Computed values

With DFT-HSE06, we obtain for NiSeO3 [Pnma] (-4.5% biaxial strain in the (001) plane, other dimensions held) (remark: not the ground state) a calculated band gap E$_g$ of 4.20 eV.
Experimentally, unstrained HfS2 (P-3m1) has a band gap of 1.96 eV. With HSE06+D3, we obtain for 1T-HfS$_2$ [P$\bar{3}$m1, #164] ([0001] axis strained by +2%, remaining dimensions unchanged) a calculated band gap E$_g$ of 1.98 eV.
With DFT-PBEsol, we obtain for Zr$_2$IrRu$_3$ [R$\bar{3}$m, #166] (+0.75% (0001) biaxial strain) a calculated band gap E$_g$ of 0.00 eV.
Calculations on LaCdIn$_2$Al$_4$ [P4/mmm, #123] with DFT-r2SCAN yield a calculated band gap E$_g$ of 0.00 eV.